Calculated properties

silver gold aluminum telluride (AgAuAl₂Te₄) (#82) was studied in DFT-HSE06, where its theoretical band gap equals 1.61 eV.
francium cobalt manganese sulfide (Fr₂CoMnS₄) (#70) was studied in DFT-r2SCAN, where its mean field temperature equals 2300 K, its Curie Weiss temperature equals -2820 K and its magnon bandwidth equals 325 meV.
rubidium barium iridium oxide (Rb₂Ba₂IrO₆) (#12) was studied in DFT-r2SCAN, where its electron effective mass equals 7.00 electron masses.
Within DFT-r2SCAN, Fe2Rh (Cmcm) is found to have a field gradient Vzz (Rh) of 0.46 ×10²¹ V/m² and a field gradient's asymmetry (Rh) of 0.34.